r2SCAN+rVV10 gives the reaction SiH4(g) → SiH3* + H* (dissociative adsorption; SiH3 goes to the Ge atom and H to the Si atom) at neighbouring atoms of two dimers in one row (bare Si and bare Ge) on unpassivated, adsorbate-free Si(001) surface, 2×1 (2.36 nm² cell) (remark: a state with two lone dangling bonds may have a lower, spin-polarized form) a d_Si-Ge (new bond, final state) of 2.37 Å and a d_H-Si (new bond, final state) of 1.49 Å.